Simulation summary

At the r2SCAN+rVV10 on rev-vdW-DF2 geometries level, an ordered monolayer of the alkyne C10H18 (R-C≡CH → RCC* + ½ H2, R = octyl) on clean copper (111) surface (remark: this kind of calculation missed its lab check) shows a packing density with the lowest energy per molecule (out of 3.64, 4.55 and 5.21) of 3.64 molecules/nm².
According to harmonic transition-state theory on rev-vdW-DF2, HCHO(a) → CH2(a) + O(a) on the Al-terminated (110) face of Al3Ta (remark: this method missed its lab check on barriers) has a log10 of the forward rate constant in s⁻¹ (200 °C) of 10.9, a log10 of the forward rate constant in s⁻¹ (300 °C) of 11.4, a log10 of the forward rate constant in s⁻¹ (400 °C) of 11.7, a log10 of the backward rate constant in s⁻¹ (300 °C, per site at unit coverages) of -1.8 and a log10 of the reaction probability per collision from the gas (300 °C) of 0.0.
At the r2SCAN+rVV10 level, initially bare AlN(10-10) with 3.2 N per nm² removed and 3 F put in place of each (0.93 nm² surface cell) shows a number of broken back bonds in the cell of 0.0.
At the optB88-vdW//r2SCAN+rVV10 level, the reaction O-H* + PCl3 → O-PCl2* + HCl on amorphous SiO2 with 4.1 OH per nm² (1.45 nm² cell) (remark: not checked against measurements; one patch of a glass that a learned potential made; the slab has a lower form) shows a reaction energy (from the separated reactants to the adsorbed products) of -0.51 eV, a reaction energy (from the separated reactants to the separated products) of -0.13 eV and a desorption energy of the gaseous product of 0.38 eV.